{"compound": "Nb3Au2", "space_group": "I4/mmm", "method": "DFT-r2SCAN", "bulk modulus B_0 [GPa]": 187}
{"compound": "ScAsO3", "space_group": "R3m", "method": "DFT-r2SCAN", "bulk modulus B_0 [GPa]": 93}
{"compound": "NiPdSi2", "space_group": "P21/m", "method": "DFT-r2SCAN", "bulk modulus B_0 [GPa]": 172}
{"compound": "FePd2Cu", "space_group": "P4/mmm", "method": "DFT-r2SCAN", "bulk modulus B_0 [GPa]": 173}
{"compound": "cobalt blue (CoAl2O4)", "method": "r2SCAN+rVV10", "bulk modulus B_0 [GPa]": 216}
{"compound": "ScAl2Ge", "space_group": "I4/mmm", "method": "DFT-r2SCAN", "bulk modulus B_0 [GPa]": 93}
{"compound": "Sc2NbCrC3", "space_group": "C2/m", "method": "DFT-r2SCAN", "bulk modulus B_0 [GPa]": 147}
{"compound": "Ca4AuCd3", "space_group": "Pmm2", "method": "DFT-r2SCAN", "bulk modulus B_0 [GPa]": 36}
{"compound": "Y2InAl2", "space_group": "Cmmm", "method": "r2SCAN+rVV10", "bulk modulus B_0 [GPa]": 72}
{"compound": "Ba8Ca7HgMo8F56", "space_group": "P1", "method": "r2SCAN+U", "bulk modulus B_0 [GPa]": 51}
{"compound": "Sc3Zn", "space_group": "Pm-3m", "method": "DFT-r2SCAN", "bulk modulus B_0 [GPa]": 61}
{"compound": "KBa7W8O32", "space_group": "I-4", "method": "DFT-r2SCAN", "bulk modulus B_0 [GPa]": 57}